DFT results

GGA-PBEsol gives VTaO4 [P-4m2] a heat of formation of -2.54 eV/atom.
r²SCAN gives La2RuAlO6 [P4/mmm] (remark: doubtful) a total magnetic moment per atom of 0.09 μB per atom.
PBE+U predicts that LiFeGaF6 [P321] has a highest spin moment of any atom of 3.790 Bohr magnetons.
PBE+D3(BJ) predicts that ZrTiCl8 [P2] has an atomic volume of 26.2 Å³ per atom.
LDA gives Sn3C2 [Imm2] (remark: doubtful: it includes the strain energy of another functional's geometry) a heat of formation of 0.94 eV/atom.
r²SCAN gives SrSc2TiO6 [Pmc21] (remark: doubtful) a hole eff. mass (directional harmonic avg.) of 2.245 m_e.
GGA-PBE predicts that a 2D form of CdInAlTe4 has an average distance from each atom to its closest neighbor of 2.752 Å, an out-of-plane distance between the outermost atoms of 10.94 Å, a lattice parameter a of 4.403 Å and an average first-shell bond length around the Te site of 2.840 Å.
PET-OMat-S (machine-learned potential) gives MgLuIn3Al3 [P-4m2] a heat of formation of -0.11 eV/atom.